First-principles data

(001) ZrTaSi surface (I4/mmm, no. 139), thickness t = 21.9 Å | r2SCAN | electron work function 3.04 eV
MgIr8 (I4/mmm, no. 139) | HSEsol | density of states within about 0.2 eV of the Fermi energy 0.657 states/eV per atom
La2Sc2Bi2P (I4/mmm, no. 139) | PET-MAD-S 1.6 (machine-learned potential) | c44 13.16 GPa | ν_VRH 0.300 | polycrystalline longitudinal sound velocity 3.776 km s⁻¹ | polycrystalline shear wave velocity 2.018 km s⁻¹ | Debye temperature (elastic) 219.0 K
Fe2Co2Al (R-3m), (10-11) surface, 9.9 Å film | PBEsol | magnetization M 1.57 μ_B/atom
(111) Pd6Zn2B surface (Fm-3m, no. 225), thickness t = 9.1 Å | r2SCAN+D3(BJ)-ATM | γ_surf 1.63 J/m²
Ti2ZrMoSe6S2 (C2, no. 5) | r2SCAN | calculated Eg 0.00 eV
Y3Ni8Ga (Cm, no. 8) | HISS | density of states within about 0.4 eV of the Fermi energy 0.478 states/eV per atom
(11-20) Ge2Si7C surface (R3m, no. 160), thickness t = 7.5 Å | HSE06 | density of states within about 0.2 eV of the Fermi energy 0.197 states/eV per atom
(10-10) MgLaPd2Ge2 surface (P-3m1, no. 164), thickness t = 15.0 Å | r2SCAN | avg. NN distance rNN 2.640 angstrom | geometric slab thickness excluding atomic radii 13.58 angstrom | shortest interatomic distance 2.400 angstrom
PdAgO2 (P2/m), neutral Pd vacancy (6-fold site), 24-atom cell, from the pure elements | r2SCAN+rVV10 (remark: doubtful: it includes the strain energy of another functional's geometry) | defect formation energy 4.51 eV
TaPd (P4/nmm), Li substituting for Pd, 1 in 16 | optPBE-vdW | ΔE_sub 1.24 eV
CaCu4P2 (P42/mnm), (001) surface, 3.7 Å film | BLYP | calculated Eg 0.50 eV